MgBe4S2Se3 in Imm2, No. 44, at the lattice parameters of CdBe4S2Se3
functional: r²SCAN+D4
average high-frequency dielectric constant: 5.088
orientationally averaged refractive index in the long-wavelength limit: 2.256

BaHfIrAl in F-43m, No. 216
functional: DFT-HSE06
CBM effective mass: 0.23 m₀

Na3BaCa2P2Sb in Amm2, No. 38
functional: DFT-PBEsol
directionally averaged hole effective mass (harmonic mean): 0.389 m₀
Hill shear modulus: 26.32 GPa
Hill-averaged Young's modulus: 64.17 GPa
highest zone-center phonon frequency of the computed cell: 240.8 cm^-1
ΔH_mix relative to Na3Ba3P2Sb (P-62m) and Na3Ca3P2Sb (P-62m): 9.793 meV per atom
Poisson's ratio (Voigt–Reuss–Hill average): 0.219

Ag2GeSeTe2 in Cmc21, No. 36
functional: DFT-PBEsol
calculated E_gap: 0.00 eV

KCoO2 in P4/nmm, No. 129
functional: DFT-HSE06
remark: not the ground state
calculated E_gap: 2.84 eV

Zr3MoSi2Ge2 in Pmm2, No. 25
functional: DFT-PBEsol
volume per atom: 17.3 A^3/atom

Ga3BiSe4Te2 in Cm, No. 8
functional: r²SCAN+rVV10
D_calc: 5.952 g cm⁻³
avg. NN distance r_NN: 2.522 Å
lattice constant a: 19.91 Å
b-axis length: 3.995 Å
unit-cell edge length c: 6.964 Å
lattice angle β of the conventional cell: 94.72 degrees

Sr2PdPtSn6 in Amm2, No. 38
functional: DFT-PBEsol
lowest ω_opt(Γ) (< 0 if imaginary): 42.22 cm^-1

Sr3NbSn2O9 in P-3m1
functional: DFT-r2SCAN
lowest ω_opt(Γ) (< 0 if imaginary): -102.3 cm^-1

Na2TlBiI4Br2 in P1, No. 1
functional: vdW-DF-C09
remark: doubtful: it includes the strain energy of another functional's geometry
ΔH_mix relative to Na2TlBiI6 (R3) and Na2TlBiBr6 (R3): 6.800 meV per atom

Mg2CdZnSe4 in I-42m
functional: DFT-r2SCAN
lattice constant a: 5.941 Å
unit-cell edge length c: 11.76 Å
D_calc: 4.340 g cm⁻³
avg. NN distance r_NN: 2.515 Å
Se–neighbour distance averaged over the 4 closest atoms: 2.565 Å

AlZrSiN in P63mc, No. 186, at the lattice parameters of AlTiSiN
functional: DFT-r2SCAN
resistivity ρ at 300 K: 47.2 μΩ cm

PtAg3 in Pm-3m, No. 221, +1% strain applied along the [111] axis
functional: DFT-HSE06
lowest ω_opt(Γ) (< 0 if imaginary): 108.7 cm^-1

Cd2Ni3Si in R-3m, No. 166, at the lattice parameters of Mg2Ni3Si
functional: DFT-r2SCAN
remark: without LO-TO splitting
maximum zone-center phonon frequency (no LO-TO splitting): 422 cm^-1

LaSc2N in R-3m, No. 166
functional: DFT-PBEsol
DOS within ~0.2 eV of E_F: 1.183 states/eV per atom
Fermi velocity averaged over the Fermi surface: 2.815 10⁵ m/s
single-crystal elastic constant C11: 163.1 GPa
single-crystal elastic constant C12: 39.25 GPa
single-crystal elastic constant C13: 21.39 GPa
single-crystal elastic constant C33: 82.83 GPa

InAg6Al in P4/mmm, No. 123
functional: rMS-RPBEl
ΔH_f: -0.08 eV per atom

La2O2Se in I4/mmm, No. 139, (001)-plane biaxial strain: +1%
functional: DFT-PBEsol
remark: without LO-TO splitting
maximum zone-center phonon frequency (no LO-TO splitting): 438 cm^-1

B3N2P in I-4m2, +0.75% biaxial strain in the (110) plane
functional: DFT-PBEsol
lowest ω_opt(Γ) (< 0 if imaginary): 348.2 cm^-1

Ge4SSeTe2 in R3m, No. 160, pressure: 4.5 GPa
functional: HISS
volume per atom: 22.5 A^3/atom

Ni5AuSn2 in Amm2, No. 38
functional: DFT-PBEsol
elastic Debye temperature θ_D: 314.4 K

TiAu4 in I4/mmm, No. 139
functional: DFT-PBEsol
ΔH_f: -0.10 eV per atom

KTlZn2F6 in Fm-3m, No. 225
functional: DFT-PBEsol
Hill shear modulus: 34.26 GPa
Hill-averaged Young's modulus: 90.39 GPa
highest zone-center phonon frequency of the computed cell: 497.3 cm^-1
ΔH_mix relative to KZnF3 (Pm-3m) and TlZnF3 (Pm-3m): -0.105 meV per atom
Poisson's ratio (Voigt–Reuss–Hill average): 0.319
longitudinal wave speed c_L in a polycrystal: 4.653 km s⁻¹

LaRh2Si2N in I4/mmm, +4.5% biaxial strain in the (100) plane
functional: DFT-HSE06
calculated E_gap: 0.00 eV

CaCo2O6 in P-31m, +2.25% uniaxial strain along [11-20]
functional: PET-OMat-S (machine-learned potential)
remark: without LO-TO splitting
maximum zone-center phonon frequency (no LO-TO splitting): 628 cm^-1